Simulation summary

AuCuSn8 [C222], Fe_{Cu}, 1-in-4 replacement
functional: GGA-PBE
density of states within about 0.4 eV of the Fermi level: 0.452 states/eV per atom

SnGe2SeTe2 [P3m1], V_{Ge}^{0} (3-fold site), 24-atom supercell, elemental reference states
functional: GGA-PBE
remark: doubtful
formation energy: 0.5 eV

TiNb2TaC4 [P2/m]
functional: GGA-PBEsol
density of states within about 0.4 eV of the Fermi level: 0.331 states/eV per atom

NiAl6 [R-3m], (11-20) face, film thickness 7.0 Å
functional: EAM (force field)
surface energy: 1.2 J/m²

In5GaTe3Se3, sheet
functional: r²SCAN
electron affinity: 4.0 eV

chalcopyrite AgGaS2 [I-42d], (110) surface, 6.1 Å film
functional: PBE+D3(BJ)
ionization potential: 6.0 eV

C49 TiSi2, (001) face, film thickness 7.1 Å
functional: LDA
remark: doubtful: it includes the strain energy of another functional's geometry
surface energy: 2.0 J/m²

ZrSnS4 [P2/m], sheet, 2 layers
functional: rev-vdW-DF2
ionization potential: 6.9 eV

MgCdO2 [P-4m2]
functional: RPBE
energy of mixing from CdO and MgO in the F-43m structure: 11.20 meV/atom

TaNbP2 [Imm2], Si_{P} (site 3 of 6), with 16.7% silicon
functional: GGA-PBE
lattice constant a: 3.370 Å
lattice constant b: 3.336 Å
lattice constant c: 34.38 Å
mean distance from the doped site to its 6 nearest neighbours: 2.586 Å
change in volume per atom: 1.069 %

Ta2O5 [Pmmn], (010) surface, 6.5 Å film
functional: r²SCAN
electron affinity: 3.5 eV
experimental value: Ta2O5 (phase not stated): electron affinity 3.3 eV

BeGePAs [R3m], (11-20) face, film thickness 9.5 Å
functional: MACE-MPA-0 (machine-learned potential)
surface energy: 0.6 J/m²

ZrTiBr2 [P3m1], two-dimensional (2D) nanosheet, thickness 1 layer
functional: PET-OMat-S (machine-learned potential)
remark: doubtful: it includes the strain energy of another functional's geometry
formation energy: -0.9 eV per atom

GeSi7 [R3m], As_{Ge}, +1% biaxial strain in the (0001) plane (cubic {111}), 1 in 4 substituted
functional: GGA-PBEsol
calculated gap between filled and empty levels: 0.000 eV

NiSi [Pmmn]
functional: GGA-PBE
density of states within about 0.2 eV of the Fermi level: 0.271 states/eV per atom
mean Fermi velocity: 5.742 10⁵ m/s

TaRe2 [I4/mmm], (110) surface, 6.7 Å film
functional: GGA-PBEsol
mean distance to the nearest neighbour: 2.630 Å
distance between the film's outermost nuclei: 4.592 Å
shortest distance between two atoms: 2.584 Å